Calculated properties

* ordered Hf<sub>0.5</sub>Zr<sub>0.5</sub>O<sub>2</sub> [Pc, no. 7], complex formed by a Mg-for-Hf substitution and a C-for-O substitution, polar orthorhombic phase, Hf and Zr in alternate (001) planes, charge -1, spin 1/2, on the O site with 2 Hf and 1 Zr at a mean 2.11 Å, about C1 symmetry, nucleus: Zr with 6 O at 2.06 to 2.44 Å and 1 C at 2.31 Å, 2.31 Å from the atom with the most spin: PBEsol on HSE06 geometries (remark: the isotropic part is numerically unsure by about 3 MHz; the isotropic part lacks core polarization) isotropic ⁹¹Zr hyperfine coupling a -58.5 MHz
* monoclinic ZrO2 [P21/c], Cl on O's site next to F on O's site, charge -1, spin 1/2, on the O site with 3 Zr at a mean 2.09 Å and the O site with 3 Zr at a mean 2.09 Å, about C1 symmetry, nucleus: Zr with 6 O at 2.09 to 2.37 Å and 1 Cl at 2.49 Å, with the most spin: r2SCAN on HSE06 geometries (remark: hardly checked against measurements for such a metal; this charge is never the stable one; much of the isotropic part may be the PAW potential's error; the isotropic part is numerically unsure by about 3 MHz; the orbital term is left out, and may be large; the isotropic part lacks core polarization; in a test radical the isotropic part was over 25% off the all-electron value) isotropic ⁹¹Zr hyperfine coupling a 38.2 MHz